Calculated properties

compound & space group & functional & remark & energy of mixing from Rh2CuAl3 and Pt2CuAl3 in the P4/mmm structure [meV/atom] \\
\hline
Pt₃RhCu₂Al₆ & #107 & DFT (PBEsol) & doubtful: the cell and its end members may not have kept one structure & 5.913 \\